DFT (PBEsol) run on high-temperature hexagonal CuCsCl3 (P6_3/mmc, #194), under 3 GPa pressure finished: magnetic moment = 0.00 Bohr magnetons per atom